Computed values

Compound & Space group & Case & Functional & Work function [eV] \\
\hline
(101)-oriented AgAl8 surface & I4/mmm, No. 139 & 10.9 Å thick film & HSE & 4.2 \\
SmAu2Si2 & I4/mmm & (100) surface, 4.3 Å film & GGA-PBEsol & 4.1 \\